DFT results

At the GGA-PBEsol level, Pd<sub>3</sub>Co (P6<sub>3</sub>/mmc) (under biaxial strain of +1.5% in the (0001) plane, other dimensions fixed) shows an average nearest-neighbor distance of 2.678 Å, a minimum first-shell distance around Pd of 2.677 Å and a largest Pd–ligand distance in the first coordination shell of 2.787 Å.

At the rev-vdW-DF2 level, SnSi<sub>3</sub>Sb<sub>4</sub>S<sub>4</sub> (P1) (at the lattice parameters of SnSi<sub>3</sub>As<sub>4</sub>S<sub>4</sub>) shows an average nearest-neighbor distance of 2.349 Å and an average distance from the Sb site to its 3 nearest neighbors of 2.751 Å.

According to GGA-PBEsol, Mn<sub>5</sub>B<sub>2</sub> (C2/c) (under uniaxial strain of +3% in the [010] direction, other dimensions fixed) has an average nearest-neighbor distance of 2.049 Å, a minimum first-shell distance around Mn of 2.027 Å and a largest Mn–ligand distance in the first coordination shell of 2.139 Å.

According to r2SCAN meta-GGA, YPd<sub>2</sub>Zn<sub>3</sub> (P6/mmm) (at the lattice parameters of YPd<sub>2</sub>Al<sub>3</sub>) has an average nearest-neighbor distance of 2.691 Å and an average distance from the Zn site to its 8 nearest neighbors of 2.646 Å.